Computed values

Formula, Space group, System, Theory, Remark, Result
cubic NbC (niobium carbide), #225, "osmium impurity atoms dissolved, Δμ_i ≤ 0 and vacancy E_f ≥ 0 as the only bounds on the rich limits, no limits from other compounds", optB86b-vdW on r2SCAN geometries, not checked against measurements; this route is in doubt, "Q_int (equilibrium, Nb-rich, from the most stable site) 7.52 eV; Q_int (equilibrium, C-rich, from the most stable site) 7.65 eV"
amorphous In-Ga-Zn-O (In:Ga:Zn = 1:1:2), -, "In atom (with a share of the trapped electrons; neighbours O at 2.13, 2.18, 2.31, 2.39 and 2.46 Å; nearest metal Zn at 2.77 Å; 3.63 Å from the defect) at interstitial H (charge -1; as a hydroxyl; nearest metals Zn at 2.4 Å, Zn at 2.4 Å, Zn at 2.5 Å, Zn at 2.8 Å and In at 2.9 Å)", DFT (r2SCAN), "such values missed their lab check, which had only other elements; a learned potential made the glass; it may ionize in a larger cell; metals trap two of the electrons, and in HSE06 such forms are almost never as stable as charge +1; includes a lasting rearrangement of the glass", indium-115 quadrupolar coupling C_Q -272 MHz; electric field gradient asymmetry parameter 0.50